| Formula | Space group | System | Theory | Remark | Result |
|---|---|---|---|---|---|
| La$_2$MoO$_6$ | I4$_1$/acd, no. 142 | lanthanum vacancy defect, in the growth that favours it most | r2SCAN with HSE06 band edges | - | ΔE$_f$(q = +3) with the Fermi energy at the VBM 2.07 eV; ΔE$_f$(q = +2) with the Fermi energy at the VBM 2.56 eV; ΔE$_f$(q = +1) with the Fermi energy at the VBM 3.74 eV; ΔE$_f$(q = 0) with the Fermi energy at the VBM 5.16 eV; ΔE$_f$(q = -2) with the Fermi energy at the VBM 8.74 eV; ΔE$_f$(q = -3) with the Fermi energy at the VBM 10.38 eV |
| 2H-WSe2 | P63/mmc | Mo on W's site, in the growth that favours it most | r2SCAN+rVV10 with HSE06 band edges | further charges may be stable | ΔE$_f$(q = 0) with the Fermi energy at the VBM -0.01 eV |